{"compound": "MoOBr3 adspecies on the Si termination of Mo5Si3(110)", "method": "optB88-vdW//rev-vdW-DF2", "remark": "the same calculation in rev-vdW-DF2 missed its lab check", "energy of adsorption (negative = exothermic) [eV]": -3.55, "reaction energy to form it from solid molybdenum and gaseous HBr, H2O and H2 [eV]": -4.57}
{"compound": "freestanding Hf0.5Zr0.5O2 membrane with (101) faces and 6 cation layers, derived from the tetragonal P42/nmc polymorph", "system": "Miller indices for a 3.6 × 3.6 × 5.2 Å cell, alternating Hf and Zr planes, unpassivated, 2 Nd_Hf + 1 V_O per 45 Å² cell, dopants in the subsurface cation layer", "method": "r²SCAN on r²SCAN+rVV10 geometries", "remark": "not checked against measurements; the doped film is only metastable", "energy of solution of Nd from hexagonal Nd2O3, releasing monoclinic HfO2 [eV per Nd]": -0.639, "vacuum-level step change ΔΔE_vac (doped minus undoped, dopant side minus opposite side) [eV]": -1.29}
{"compound": "reaction SiH2Cl2* → SiH2Cl* + Cl* on Si-terminated PtSi(011) (axes b < a < c) precovered with 4.4 PF3 per nm²", "system": "simulation cell of 1.58 nm² in the surface plane", "method": "optB88-vdW//rev-vdW-DF2", "remark": "the same calculation in rev-vdW-DF2 missed its lab check on clean surfaces' barriers; the layer has a lower arrangement that the search missed; the surface itself rearranges; the layer rearranges into a higher form than its reference, and a lower one may exist; the search may have missed a lower arrangement of the layer", "activation barrier relative to the adsorbed reactant [eV]": 0.63, "TS energy vs. gas-phase reactant [eV]": 0.26, "change in apparent activation energy relative to the clean surface, both measured from the gas phase [eV]": 0.20}
{"compound": "glassy Ga2O3", "system": "O atom (bonded to 3 Ga at 1.85 to 1.90 Å), melt-quench model no. 6, without defects", "method": "r²SCAN with semicore states", "remark": "such values missed their lab check; a learned potential made the glass", "C_Q(¹⁷O) [MHz]": 5.43}
{"compound": "H-terminated Si(111) (one H per surface Si atom)", "system": "etch step (*Si)SiBr3 + HBr(g) → *SiH + SiBr4(g) (HBr breaking the last Si-Si back bond), periodic slab with a lateral area of 1.15 nm²", "method": "rev-vdW-DF2//r²SCAN+rVV10", "remark": "not checked against measurements", "adsorption energy E_ads before reaction (negative = exothermic) [eV]": -0.24, "ΔE (separated reactants → separated products) [eV]": -0.25}
{"compound": "TiC", "space_group": "Fm-3m, No. 225", "system": "Cl interstitial (Cl_i), Cl_C plus the kicked-out C atom, p_Cl2 = 1 bar, competing compounds not considered", "method": "r²SCAN+rVV10 on rescaled r²SCAN geometries", "remark": "not checked against measurements; the lowest interstitial has a host atom off its site, which may take a high barrier to reach", "log₁₀ solubility of Cl (Cl/host atomic ratio) at 100 °C": -52.8, "log₁₀ solubility of Cl (Cl/host atomic ratio) at 400 °C": -30.9, "log₁₀ solubility of Cl (Cl/host atomic ratio) at 800 °C": -20.6}
{"compound": "hafnon (HfSiO4)", "system": "Ti–P complex (TiHf–PSi), charge -2, spin 1/2, about C1 symmetry, nucleus: Ti with 7 O at 2.05 to 2.55 Å, part of the defect and with the most spin", "method": "PBEsol on HSE06 geometries", "remark": "not checked against measurements", "⁴⁷Ti quadrupolar coupling constant [MHz]": -39.7}
{"compound": "wz-AlN:Be,Ge with 16.7% Be and 16.7% Ge as percentages of all cation sites", "system": "zero pressure, single Al32Be8Ge8N48 SQS realization, lowest switching path found with all atoms free to move independently, 48 f.u.", "method": "HSE06 on r²SCAN+rVV10 geometries", "calculated E_gap (at the transition state) [eV]": 4.00}
{"compound": "zinc-blende GaAs", "space_group": "F-43m", "system": "As on Ga's site next to Be on Ga's site, charge 0, spin 1/2, about Cs symmetry, nucleus: As with 3 Ga at 2.46 to 2.47 Å and 1 As at 2.58 Å, with the most spin", "method": "DFT-HSE06", "remark": "the isotropic part lacks core polarization; in a test radical the isotropic part was over 25% off the all-electron value", "isotropic hyperfine coupling to arsenic-75 [MHz]": 258, "⁷⁵As anisotropic HFCC (A∥ − A_iso)/2 [MHz]": 68.3}
{"compound": "clean (100) surface of germanium with p(2×2) ordering of buckled dimers", "system": "surface Ge atom (bonded to 3 Ge, and to S of the adsorbate; 0.7 Å below the adsorbate-free surface's top heavy atom) beside intact adsorbed MeSH, at a coverage of 0.78/nm²", "method": "r²SCAN on r²SCAN+rVV10 geometries", "Ge Bader charge (ground state) [e]": 0.14, "Bader charge of Ge with the core hole (hole charge included) [e]": -0.08}
{"compound": "glassy In2O3", "system": "In atom (bonded to 5 O; to 6 O without the defect; 2.33 Å from the defect) at an O vacancy (charge 0; the missing O was bonded to 3 In; nearest metals In at 1.9 Å, In at 2.0 Å, In at 2.3 Å, In at 2.5 Å and In at 3.4 Å)", "method": "HSE06 on r²SCAN geometries", "remark": "such values missed their lab check, which had only other elements; a learned potential made the glass; it may ionize in a larger cell; includes a lasting rearrangement of the glass; the sign means little, as η is near 1", "C_Q (e²qQ/h) of ¹¹⁵In [MHz]": 218}
{"compound": "amorphous indium-zinc oxide (1:2 In:Zn)", "system": "Zn atom (bonded to 4 O; 3.07 Å from the defect) at interstitial H (charge -1; as a hydroxyl; nearest metals Zn at 2.7 Å, In at 2.7 Å, Zn at 2.8 Å, Zn at 3.1 Å and Zn at 3.1 Å)", "method": "HSE06 on r²SCAN geometries", "remark": "such values missed their lab check; a learned potential made the glass; it may ionize in a larger cell; metals trap two of the electrons, and in HSE06 such forms are almost never as stable as charge +1; includes a lasting rearrangement of the glass", "⁶⁷Zn quadrupole coupling C_Q (eQV_zz/h) [MHz]": -28.9}
{"compound": "amorphous In-Ga-Zn-O (In:Ga:Zn = 3:1:1)", "system": "O atom (bonded to 2 In and 1 Zn at 2.01 to 2.08 Å), melt-quench model no. 5, without defects", "method": "r²SCAN with semicore states", "remark": "such values missed their lab check; a learned potential made the glass", "C_Q(¹⁷O) [MHz]": 6.14}
{"compound": "2H-AlN", "system": "Ti–Si complex (TiAl–SiAl), charge -1, spin 3/2, about C1 symmetry, nucleus: Al with 4 N at 1.84 to 1.95 Å, 2.9 Å from the atom with the most spin", "method": "DFT-HSE06", "remark": "the isotropic part lacks core polarization", "principal ²⁷Al hyperfine coupling of smallest magnitude [MHz]": -1.08, "principal ²⁷Al hyperfine coupling of second-largest magnitude [MHz]": -1.78, "²⁷Al principal hyperfine constant A_ii (largest in magnitude) [MHz]": 6.04}
{"compound": "extra O atom at an interstitial site near the amorphous Al2O3/amorphous InGaZnO4 interface", "system": "site in a-InGaZnO4 at 4.4 Å from interface no. 1, bound to 2 O in the +2 state and to 2 Ga plus 1 Zn in the -2 state", "method": "DFT-HSE06", "remark": "one site in one model; the glass itself may hold the carrier; includes a wider rearrangement of the stack; the defect moves or rebonds away from this site; not converged with the cell's size; this method missed its lab check", "(0/-2) charge transition level above the a-InGaZnO4 VBM [eV]": 1.72, "trap level (0/-2) below E_C of a-InGaZnO4 [eV]": 0.90, "(0/-2) charge transition level above the a-Al2O3 VBM [eV]": 1.31, "trap level (0/-2) below E_C of a-Al2O3 [eV]": 4.13}
{"compound": "w-ZnO with 4.17% Zr and 4.17% compensating vacancies on the cation sublattice", "system": "zero stress, single Zn44Zr2O48 SQS, monodomain state", "method": "DFT-PBEsol", "remark": "the same calculation in r2SCAN+rVV10 missed its lab check; the gap is narrow, which makes responses unsure", "piezoelectric charge coefficient (d33) [pm/V]": 14.3, "piezoelectric charge coefficient (d31) [pm/V]": -6.8, "piezoelectric charge coefficient (d15) [pm/V]": -13.9, "effective d33,f of a film clamped by its substrate, along c [pm/V]": 6.28}
{"compound": "4H-SiC", "space_group": "P63mc, No. 186", "system": "vanadium-for-Si substitution paired with a Be-for-Si substitution, 4H polytype, charge -2, spin 1/2, on the hexagonal site of Si and the quasi-cubic site of Si, about Cs symmetry, nucleus: C with 3 Si at 1.85 to 1.88 Å and 1 V at 1.98 Å, 1.98 Å from the atom with the most spin, mean of 2 alike", "method": "DFT-HSE06", "isotropic ¹³C hyperfine coupling constant [MHz]": -15.7, "b(¹³C) (where A∥ = a + 2b) [MHz]": 1.13, "spin-up minus spin-down electron count in the atom's Voronoi cell [electrons]": -0.009, "spin-up minus spin-down s occupation in the atom's PAW sphere [electrons]": -0.003, "p-projected spin magnetization within the atom's PAW sphere [electrons]": -0.015}
{"compound": "aqueous cleavage of the Si-O bond of Si(OH)2-O in the ring Si(OH)2O(SiH2O)4 (a cluster model of SiO2) by OH⁻ with N(CH3)4⁺", "system": "3 additional explicit water molecules, 1 M preassociated etchant, associative pathway", "method": "ωB97M-V/SMD//B3LYP-D4", "remark": "this method missed its lab check", "electronic energy of the reactant complex relative to the isolated reactants [kJ mol⁻¹]": -108.3, "E_el(TS1) − E_el(separated reactants) for Si–O bond formation with H transfer [kJ mol⁻¹]": -53.8, "electronic energy of the adduct intermediate relative to the separated reactants [kJ mol⁻¹]": -111.4, "electronic energy of the silicon–oxygen bond cleavage transition state (TS2) referenced to the infinitely separated reactants [kJ mol⁻¹]": -76.3, "E_el(product complex) − E_el(separated reactants) [kJ mol⁻¹]": -110.0}
{"compound": "V-substituted 2H-MoTe2 (P63/mmc, 4.17% of Mo replaced, N_V = 5.4×10²⁰ cm⁻³)", "system": "layered bulk crystal, periodic neutral dopants, pristine r2SCAN+rVV10 cell, no SOC", "method": "r²SCAN on r²SCAN+rVV10 geometries", "remark": "the same calculation in HSE06 missed its lab check", "calculated ΔE_g (undoped host, same hole density, jellium background) [eV]": 0.005}
{"compound": "oxidation of the Si–Si bond in the silicon cluster model Si(SiH3)3-SiH3 by ClO⁻ in aqueous solution", "system": "3 extra explicit H2O, [etchant] = 1 M, multistep oxidation pathway", "method": "ωB97M-V/SMD//B3LYP-D4", "remark": "this method missed its lab check; the change with temperature is unreliable; only the oxidant's O transfer was searched, and its Cl transfer may be much faster", "maximum Gibbs energy rise from the reactants or any minimum to a later transition state at 80 °C [kJ mol⁻¹]": 64.6, "base-10 logarithm of the per-bond Eyring rate in s⁻¹ at 80 °C and an etchant concentration of 1 mol L⁻¹": 3.3}
{"compound": "polar orthorhombic HfO2", "space_group": "Pca21, No. 29", "system": "W-for-Hf substitution (WHf), charge -1, spin 3/2, about C1 symmetry, nucleus: Hf with 7 O at 2.04 to 2.23 Å, 3.41 Å from the atom with the most spin", "method": "DD-PBE0 on HSE06 geometries", "remark": "hardly checked against measurements for such a metal; the electron may be partly the host's own; the isotropic part lacks core polarization", "¹⁷⁷Hf Fermi contact hyperfine interaction [MHz]": 4.27, "dipolar ¹⁷⁷Hf hyperfine coupling constant T (A∥ = a_iso + 2T) [MHz]": 0.19}
{"compound": "transition state in the aqueous cleavage of the Hf-O bond of Hf(OH)3-OSi(OH)3 (a cluster model of a silicate of Hf) by acid hydrolysis with H3O⁺", "system": "3 further explicit waters, etchant at 1 mol/L, hydrolysis; at this point: Hf-O breaks", "method": "ωB97M-V/SMD//B3LYP-D4", "Hf-O Wiberg bond order (bond to the leaving group)": 0.14}
{"compound": "hydroxylated α-cristobalite SiO2(101) (single silanols, 4.9 OH/nm²)", "system": "band of the symmetric C-H stretch of CH3 bonded to O (one mode per cell) at the reacting site after the step O-H* + SiMe3(OMe) → O-SiMe2(OMe)* + CH4, lateral cell size 1.6 nm²", "method": "r²SCAN+rVV10", "remark": "the product may have lower forms", "mean internuclear distance r of the bonds taking part in the stretch [Å]": 1.093, "longitudinal Cartesian force constant between the bonded atoms [eV/Å²]": 29.9}
{"compound": "wurtzite GaN with Be on 8.33% of the cation sites and Zr on 8.33% of the cation sites", "system": "stress-free, one quasi-random Ga40Be4Zr4N48 cell, uniform polarization reversal through the layered hexagonal structure", "method": "HSE06 on r²SCAN+rVV10 geometries", "calculated E_gap (at the transition state) [eV]": 2.66}